Calculated properties

HSE06 gives the KRhSe2(11-20) surface in P-3m1 (9.6 Å film) an EA of 3.11 eV. TASK gives the beryllium oxide(0001) surface in P6_3/m (5.5 Å film) a valence band maximum below the vacuum level of 7.71 eV. LDA predicts that Tl2MnCl6 in Fm-3m has a net magnetic moment μ of 0.33 Bohr magnetons per atom. PBEsol gives a neutral Hf vacancy in HfWSi in Pnma (24-atom cell) a near-Fermi-level density of states (DOS, window half-width ≈ 0.4 eV) of 0.336 states/eV per atom.